r²SCAN+SOC gives the point defect Sn_Ga (site 1 of 3) in In3Ga3P5As (Pm, No. 6) (1/6 substitution) (remark: doubtful) a substitution energy of 1.46 eV. HSE predicts that the point defect Zn_Mg in BaCa2Mg (P4/mmm, No. 123) (1/8 substitution) has a substitution energy of -0.13 eV. GGA-PBEsol predicts that Zn substituting for Ni in Ni3N (P6322) (1 in 18) has a substitution energy of 0.33 eV. r²SCAN gives V substituting for W in WRh3 (P63/mmc) (1 in 6) a substitution energy of -0.64 eV. HSE gives Cs substituting for Ba in BaCuSi (P213) (1 in 8) a substitution energy of 1.95 eV. GGA-PBEsol predicts that the point defect Ni_Zn (4-fold site) in CaZn3Al (I4mm, No. 107) (1/15 substitution) has a substitution energy of -0.09 eV. PET-OMat-S (machine-learned potential) predicts that the point defect Na_Ca in Ca2PtZn3Ga4 (P-4m2, No. 115) (1/8 substitution) has a substitution energy of 1.37 eV. MACE-MPA-0 (machine-learned potential) predicts that Ir substituting for Co in CoAlSi (F-43m) (1 in 8) has a substitution energy of -0.73 eV.